DFT results

r²SCAN+rVV10 run on MoBaO4Cl in C2/m finished: volume = 19 Å³ per atom
r2SCAN meta-GGA run on SnZnNi14 in P4/mmm finished: calculated band gap = 0.0 eV
r2SCAN meta-GGA run on PtRb2C2 in P-3m1 finished: electrons per atom (filled shells, Rb 4p) = 6.0, band centre from the valence band top (filled shells, Rb 4p) = -11.78 eV, electrons per atom (filled shells, Pt 5d) = 9.1, band centre from the valence band top (filled shells, Pt 5d) = -1.98 eV, electrons per atom (filled shells, C 2p) = 3.3, band centre from the valence band top (filled shells, C 2p) = -3.84 eV
r²SCAN+rVV10 shifted to the HSE06 gap run on C16H18ClN3O in P-1 finished: refractive index at long wavelengths = 1.82, electronic permittivity = 3.32, refractive index at 589 nm = 1.90, birefringence at long wavelengths = 0.486, birefringence at 589 nm = 0.605, Abbe number = 12
r2SCAN meta-GGA run on Zr5Ge3B in P63/mcm finished: mean Bader charge (Zr) = 1.35 e, mean Bader charge (Ge) = -1.69 e, mean Bader charge (B) = -1.69 e
r²SCAN shifted to the HSE06 gap run on IrSbSe in P21/c finished: refractive index at 589 nm (at 42° from c) = 4.45, refractive index at 589 nm (along b) = 4.88, refractive index at 589 nm (at 28° from a) = 4.99
r²SCAN+rVV10 run on HgEu3O in Pm-3m finished: states at Fermi level with spin-orbit coupling = 1.26 per eV per atom
r²SCAN+rVV10 run on In2NiBiS6 in P21/m finished: bulk modulus = 40 GPa